First-principles data

Formula & Symmetry & Functional & Bulk modulus [GPa] \\
\hline
NbMo2CN2 & Amm2 & DFT (PBEsol) & 366 \\
Nb3Pd & Pm-3n & DFT-LDA & 216 \\
Ge$_{3}$S$_{2}$Se$_{4}$ & No. 164 & rVV10 & 38 \\
InCu$_{2}$BTe$_{3}$Se & No. 1 & DFT (PBEsol) & 65 \\
AlInHf$_{4}$ & No. 187 & HSE12 & 117 \\
Mg4ZnCu3 & P4/mmm & PET-MAD-S 1.6 (machine-learned potential) & 69 \\
La2Rh6BC & Fm-3m & MACE-MPA-0 (machine-learned potential) & 163 \\
Al$_{4}$Ti$_{2}$Sc & No. 139 & DFT (PBEsol) & 104 \\
Pd$_{6}$TeSe$_{3}$ & No. 146 & PET-OMat-S (machine-learned potential) & 86 \\
CdFr$_{2}$Te$_{2}$ & No. 72 & DFT (PBEsol) & 15 \\
Ca6Mg2O & Fm-3m & DFT (PBEsol) & 30 \\
AlCaSr$_{2}$ & No. 123 & DFT (PBEsol) & 21 \\